Mo1 O6 Y2 (space group C2/c), point defect V_Mo; r2SCAN, against HSE06's band edges; donor transition level below the conduction band minimum: 2.13 eV; acceptor CTL w.r.t. VBM: 1.47 eV; deepest defect level measured from the nearest band edge: 1.60 eV
SrPt4As6 (space group C2/c), interstitial H; r2SCAN, against HSE06's band edges; donor transition level below the conduction band minimum: 0.05 eV; deepest defect level measured from the nearest band edge: 0.05 eV; formation energy of H_i⁺ at the VBM: 1.13 eV
ordered Ba₀.₂₅Sr₀.₇₅O (space group Pm-3m), point defect N_O; r2SCAN, against HSE06's band edges; donor transition level below the conduction band minimum: 3.28 eV; energy depth of the deepest N-related level: 1.45 eV; acceptor CTL w.r.t. VBM: 2.48 eV
corundum-type Mg₄Ta₂O₉ (space group P-3c1), point defect Naᵢ; r2SCAN, against HSE06's band edges; donor transition level below the conduction band minimum: 1.03 eV; deepest defect level measured from the nearest band edge: 1.03 eV
post-perovskite MgGeO₃ (space group Cmcm), point defect Alᵢ; a hydrogen-like model (on r2SCAN's band mass) (remark: a hydrogen-like estimate); donor transition level below the conduction band minimum: 0.01 eV
scheelite-type YVO₄ (space group I4₁/a), point defect Rh_V; r2SCAN, against HSE06's band edges; donor transition level below the conduction band minimum: 2.60 eV; acceptor CTL w.r.t. VBM: 2.45 eV; deepest defect level measured from the nearest band edge: 1.94 eV
KLaCr2O8 (space group P21/c), P on Cr's site; r2SCAN, against HSE06's band edges; donor transition level below the conduction band minimum: 3.87 eV; deepest defect level measured from the nearest band edge: 1.83 eV; acceptor CTL w.r.t. VBM: 1.83 eV; classical capture barrier height in the configuration coordinate diagram: 0.47 eV; acceptor-related photoluminescence band maximum ħω_max: 1.33 eV
O9 Pb3 Ti2 Zr1 (space group Pmm2), point defect Sb_Zr; r2SCAN, against HSE06's band edges; donor transition level below the conduction band minimum: 0.51 eV; acceptor CTL w.r.t. VBM: 2.87 eV; deepest defect level measured from the nearest band edge: 0.51 eV; defect-related photoluminescence (PL) peak energy: 2.47 eV; classical capture barrier height in the configuration coordinate diagram: 2.72 eV